Simulation summary

DFT (r2SCAN) gives the (101) surface plane of tetragonal CdSiN$_{2}$ (I$\bar{4}$2d, #122) (top layer half a layer of N, then Cd) a calculated electronic band gap of the surface of 1.59 eV.
r²SCAN+U gives the (100) surface of NaUO3 (Pnma) (ending in 2 O over NaO) a calculated electronic band gap of the surface of 2.05 eV.
r²SCAN+U+rVV10 gives the (100) surface plane of monoclinic CrF$_{4}$ (chromium(IV) fluoride) (C2/c, #15) (top layer F, then F and CrF) a calculated electronic band gap of the surface of 1.32 eV.
DFT (r2SCAN) predicts that the (010) surface of Sm3InS6 (Pnnm) (ending in Sm over S and S) (remark: 4f levels left out) has a calculated electronic band gap of the surface of 0.63 eV.
r²SCAN+U gives the (10$\bar{1}$) surface plane of monoclinic Co$_{3}$BaO$_{6}$ (C2/m, #12) (top layer 3 O, then BaCo$_{3}$) a calculated electronic band gap of the surface of 0.56 eV.
r²SCAN+rVV10 predicts that the (11$\bar{2}$4) surface plane of B8 magnesium telluride (top layer MgTe, then MgTe) has a calculated electronic band gap of the surface of 1.38 eV.
r²SCAN+rVV10 gives the (010) surface of In3AsSe2S (Pmn21) (ending in InAs over InS) a calculated electronic band gap of the surface of 0.50 eV.
DFT (r2SCAN) predicts that the (111) surface of IrGa3 (P42/mnm) (ending in Ga over half a plane of Ga and 2 Ga) has a calculated electronic band gap of the surface of 0.00 eV.
DFT (r2SCAN) gives the (0001) surface plane of hexagonal Li$_{3}$As (trilithium arsenide) (P6$_{3}$/mmc, #194) (top layer Li, then LiAs) a calculated electronic band gap of the surface of 1.05 eV.
DFT (r2SCAN) predicts that the (010) surface plane of monoclinic LaB$_{3}$O$_{6}$ (lanthanum metaborate) (C2/c, #15) (top layer 2 B, then 2 O) has a calculated electronic band gap of the surface of 5.43 eV.
DFT (r2SCAN) gives the (11$\bar{1}$) surface plane of monoclinic LaCO (C2/m, #12) (top layer O, then C) a calculated electronic band gap of the surface of 3.23 eV.
r²SCAN+rVV10 predicts that the (110) surface plane of cubic ZnHg$_{3}$S$_{4}$ (P$\bar{4}$3m, #215) (top layer half a layer of Hg, then S) has a calculated electronic band gap of the surface of 0.05 eV.
r²SCAN+rVV10 gives the (001) surface of Bi2ZnF12 (P-1) (ending in F over F and F) a calculated electronic band gap of the surface of 2.75 eV.
DFT (r2SCAN) predicts that the (110) surface plane of tetragonal CaC$_{2}$ (calcium dicarbide) (I4/mmm, #139) (top layer CaC$_{2}$, then CaC$_{2}$) has a calculated electronic band gap of the surface of 1.66 eV.
DFT (r2SCAN) gives the (100) surface plane of tetragonal Sr$_{2}$SiO$_{3}$Cl$_{2}$ (I4/m, #87) (top layer half a layer of Sr$_{4}$O$_{4}$Cl$_{2}$, then Si) a calculated electronic band gap of the surface of 4.87 eV.
r²SCAN+rVV10 predicts that the (001) surface of Ba2HfTe2S2 (I4/mmm) (ending in Te over Ba) has a calculated electronic band gap of the surface of 0.45 eV.